Calculated properties

With r2SCAN on r2SCAN+rVV10 geometries, we obtain for a free-standing (100) film of 6 cation layers cut from rutile (P42/mnm) GeO2 (2×2 cell, with 3 H2O taken up on each face per 51 Å² cell) (remark: not checked against measurements; sensitive to the arrangement of H) a magnitude of the difference between its faces' vacuum levels of 0.00 eV.

With BEEF-vdW on rev-vdW-DF2 geometries, we obtain for an ordered monolayer of the carboxylic acid C12H24O2 (R-COOH → RCOO* + ½ H2, R = undecyl) on adsorbate-free Al(111) surface (remark: this kind of calculation missed its lab check) a packing density with the lowest energy per molecule (out of 3.63, 4.15 and 4.84) of 3.63 molecules/nm².

With DFT-HSE06, we obtain for an Al vacancy near the interface of Si$_3$N$_4$ on the polar faces of Al$_{0.25}$Ga$_{0.75}$N (3.9 Å into Al$_{0.25}$Ga$_{0.75}$N from interface 2, N-face Al$_{0.25}$Ga$_{0.75}$N (000$\bar{1}$) / Si$_3$N$_4$, 4-fold N coordination) (remark: one site in one model) a net spin moment (charge state 0) of 3 μB, a shortest distance across the vacancy, N-N (charge state 0) of 3.45 Å and a largest Hirshfeld spin of one atom, on N (charge state 0) of 0.74 μB.

With r2SCAN+rVV10 on rescaled rev-vdW-DF2 geometries, we obtain for outdiffusion of atomic oxygen at the silicon/titanium-terminated Ti$_5$Si$_3$(0001) surface (5 O adatoms per cell (10.4 per nm²), the least tightly bound one going from its lowest-energy absorbed state 2.15–4.3 Å deep to the lowest-energy one up to 2.15 Å deep, the rest staying on the surface) (remark: not checked against measurements; the slab may have a lower magnetic state) an overall barrier (without zero-point energy) of 2.88 eV.

With ωB97X-D3(BJ), we obtain for gaseous Mg(OH)(hfac)⁺ (doublet, cation of: (hexafluoroacetylacetonato)(hydroxo)magnesium) a zero-point energy of 2.164 eV.

Calculations on the reaction Co(tmeda)Cl2(g) + 2 AlH3(N(CH3)3)(g) → Co(s) + 2 AlCl(g) + CH3N(CH3)CHCHN(CH3)CH3(g) + 2 N(CH3)3(g) + 4 H2(g) (tmeda: tetramethylethylenediamine) with optB88-vdW//rev-vdW-DF2 (remark: this method missed its lab check, putting depositions too far uphill) yield an electronic reaction energy of 2.77 eV, a reaction free energy with each gas at 1 bar (200 °C) of -1.58 eV, a reaction free energy with each gas at 1 bar (300 °C) of -2.38 eV and a reaction free energy with each gas at 1 bar (400 °C) of -3.19 eV.

Calculations on fluorine incorporated in place of oxygen in an amorphous In-Zn-O network (In-to-Zn ratio of 1 to 2) (E$_F$ at the conduction band edge, referenced to half the total energies of F$_2$ and O$_2$) with DFT-HSE06 (remark: a learned potential made the glass; not checked against measurements; some sites trap no further electrons) yield a standard deviation over sites of the formation energy (charge +1) of 0.33 eV.

With PBEsol ΔSCF on HSE06 geometries, we obtain for a Hf atom (bonded to 5 O at 1.89 to 2.25 Å and 1 H at 2.01 Å; bonded to the added H; 1.2 Å into the monoclinic HfO2 from the interface) at interstitial H (charge -1; 0.4 Å into the monoclinic HfO2 from the interface) in a stack of monoclinic HfO$_2$(001) film on an amorphous SiO$_2$ substrate (remark: atoms' shifts narrowly missed their lab check; one small model of the interface; the frozen core made Hf's shifts 21% too large in test molecules) a core-level Hf 4f binding-energy shift (relative to the mean line inside the monoclinic HfO2 without the defect) of -0.54 eV, an initial-state part of the Hf 4f shift (relative to the mean line inside the monoclinic HfO2 without the defect) of -0.63 eV and a final-state (screening) part of the Hf 4f shift (relative to the mean line inside the monoclinic HfO2 without the defect) of 0.09 eV.

With r2SCAN+rVV10 with PBEsol's Born charges and ε∞, we obtain for a rock-salt MgO supercell with 4 of its 16 Mg atoms replaced by Cd (single-domain crystal at 0 K modeled by one zero-stress SQS, strain held fixed, space group P1, pseudocubic lattice constants a ≤ b ≤ c) (remark: not checked against measurements; r2SCAN+rVV10 misses the rise in permittivity seen in real (Be,Mg)O films) a permittivity between fields of ±1 MV/cm (along c) of 15.0, a polarization induced by 1 MV/cm (along c) of 1.24 μC/cm² and an energy density stored at 1 MV/cm (along c) of 0.62 J/cm³.

With DD-RSH-CAM, we obtain for Be on Ce's site in ceria (CeO2) (Fm-3m) a highest stable charge of 4 e and a lowest stable charge of -2 e.

Calculations on aqueous H$_2$O$_2$–F⁻ oxidation of the Si–Si bond of SiH$_2$F–SiH$_3$ as a molecular model of silicon (multi-step oxidation pathway, 3 extra explicit waters, 1 mol L⁻¹ pre-associated etchant) with DLPNO-CCSD(T)/CBS//B3LYP-D4 plus ωB97M-V/SMD solvation (remark: this method missed its lab check; the change with temperature is unreliable) yield a log10 of the Eyring rate per bond in s⁻¹ (80 °C, 1 mol/L of preassociated etchant) of 5.0.

Calculations on a Ga atom (bonded to 5 O; 2.91 Å from the defect) at interstitial H (charge +1; as a hydroxyl; nearest metals In at 2.5 Å, In at 2.7 Å, Ga at 2.7 Å, In at 2.7 Å and In at 2.9 Å) in amorphous In-Ga oxide (In:Ga = 2:1) with LAK on r2SCAN geometries (remark: such values missed their lab check; a learned potential made the glass) yield a quadrupole coupling C_Q of ⁷¹Ga of 15.1 MHz.

Calculations on a surface Hf atom (bonded to 5 O, and to F of the adsorbate; 1.4 Å below the adsorbate-free surface's top heavy atom) beside intact adsorbed CHF3 on pristine (001) facet of m-HfO$_2$ (adsorbate coverage of 0.95 per nm²) with HSE06 ΔSCF on r2SCAN+rVV10 geometries (remark: its lab check passed, but had no case like this; the surface is metastable, as it has a lower form; a bond of the surface opens; less sure for a transition metal in a compound) yield a core-level Hf 4f7/2 binding-energy shift (relative to the substrate's own line) of 0.30 eV.

Calculations on Be on Ga's site next to F on N's site in wurtzite GaN (P63mc) (charge -1, atom: Be with 1 F at 1.63 Å and 3 N at 1.75 to 1.82 Å, part of the defect) with r2SCAN ΔSCF (remark: such values missed their lab check, which had only other elements; functionals differ on Be's initial-state shifts) yield an initial-state part of the Be 1s shift (relative to Be on Ga's site at charge -1) of 0.15 eV and a final-state (screening) part of the Be 1s shift (relative to Be on Ga's site at charge -1) of 0.25 eV.

Calculations on polar orthorhombic ZrO$_2$ (space group Pca2₁) ((101) orientation, +3% biaxial strain, uniform P reversal, SA pathway (O across the cation planes) via Pbcm) with DFT (LDA) (remark: not checked against measurements) yield a switching barrier of 178.8 meV per formula unit and a spontaneous polarization (half the charge switched along c) of 72.2 μC/cm².

With r2SCAN-D4/SMD//B3LYP-D4, we obtain for Si-Si bond cleavage in the anion SiF$_3$-SiH$_2$BH$_3$⁻ by OH⁻ in aqueous solution (B-doped Si cluster model) (3 additional explicit water molecules, 1 M etchant, associative mechanism) (remark: this method missed its lab check; continuum solvation is poor at so high a charge) a Gibbs energy of the reactant complex relative to the separated reactants (25 °C) of 32.5 kJ/mol, a Gibbs energy of the intermediate relative to the separated reactants (adduct, 25 °C) of -28.9 kJ/mol, a Gibbs energy of the second transition state relative to the separated reactants (Si-Si breaks and H transfer, 25 °C) of 86.4 kJ/mol and a Gibbs energy of the product complex relative to the separated reactants (25 °C) of -148.6 kJ/mol.

With PBEsol on r2SCAN geometries, we obtain for Ta at the Mo position in cubic Mo$_3$Al (Pm$\bar{3}$n) (remark: not checked against measurements) a solution energy (against bulk Ta and bulk Mo) of -0.10 eV.

With DFT-PBEsol, we obtain for the band of the symmetric C-H stretch of CH3 bonded to C (mixed with the symmetric C-H stretch of CH2 bonded to C and N; 2 modes per cell) at the reacting site after the step O-SiMe3* + SiH2(NEt2)2 → O-SiH2(NEt2)* + SiMe3(NEt2) (earlier: SiMe3(NMe2) binds at O-H and loses NMe2 as HNMe2) on SiO$_2$(101) (α-cristobalite, 4.9 single silanols/nm²) (1.6 nm² surface cell) (remark: the product may have lower forms) a mean length of the stretching bonds of 1.103 Å.

With DD-PBE0 on HSE06 geometries, we obtain for the complex formed by F at the C position and B at the Si position in 4H-SiC (4H polytype, charge +1, spin 1/2, on the hexagonal site of Si and the quasi-cubic site of C, about C1 symmetry, nucleus: Si with 1 F at 1.83 Å and 3 C at 1.83 to 1.85 Å, 3.47 Å from the atom with the most spin) (remark: this charge is never the stable one; the isotropic part lacks core polarization) an isotropic ²⁹Si hyperfine coupling a of -7.86 MHz and an axial ²⁹Si hyperfine coupling b (A∥ = a + 2b) of -5.72 MHz.

Calculations on a single adatom of S on a one-layer-thick MoTe$_2$ sheet with DFT-PBEsol (remark: the same calculation in r2SCAN+rVV10 missed its lab check on barriers) yield a hopping diffusion barrier in the easiest direction of 1.046 eV.

Calculations on a Cl atom (bonded to Si of the surface) of reacted SiHCl3 (split into Cl2HSi (on N and Si) and Cl (on Si)) on bare β-Si3N4(0001) (coverage 0.67 per nm²) with r2SCAN on r2SCAN+rVV10 geometries (remark: the surface is metastable, as it has a lower form; other products may be lower) yield a Bader charge of Cl (ground state) of -0.74 e, a Bader charge of Cl (with the core hole, counting its charge) of 0.01 e and an adsorbate's gain of Bader electrons with the core hole (which overstates the charge transfer) of 0.21.

With r2SCAN+rVV10, we obtain for a bilayer of PtSSe (Se-Pt-S from the bottom) on H-MoTe2 in AbA CbA stacking (sites lettered from the bottom, anions in capitals, strained to a common lattice) (remark: not checked against measurements) a valence band maximum relative to the vacuum above (at K) of -5.979 eV, a share of the valence band maximum on layer 1 from the bottom of 99 %, a share of the valence band maximum on layer 2 from the bottom of 1 %, a conduction band minimum relative to the vacuum above (at 0.73 of the way from Γ to K) of -4.913 eV, a share of the conduction band minimum on layer 1 from the bottom of 13 % and a share of the conduction band minimum on layer 2 from the bottom of 87 %.

With harmonic transition-state theory on rev-vdW-DF2, we obtain for the surface step Al(C$_2$H$_5$)I$_2$* → AlI$_2$* + C$_2$H$_5$* on Al-terminated ZrAl$_3$(110) with the D0₂₃ structure (remark: this method missed its lab check on barriers; the saddle has no imaginary mode on a rigid slab) a log10 of the forward rate constant in s⁻¹ (200 °C) of 9.9, a log10 of the forward rate constant in s⁻¹ (300 °C) of 10.3, a log10 of the forward rate constant in s⁻¹ (400 °C) of 10.6, a log10 of the backward rate constant in s⁻¹ (300 °C, per site at unit coverages) of 10.7 and a log10 of the reaction probability per collision from the gas (300 °C) of 0.0.

With r2SCAN on PBEsol geometries, we obtain for S randomly substituted for Rh in cubic Rh (Fm$\bar{3}$m) (5.8 defects per 100 lattice sites) (remark: many defects may have changed form on relaxing) a density of states at the Fermi level of 1.2 states/(eV atom).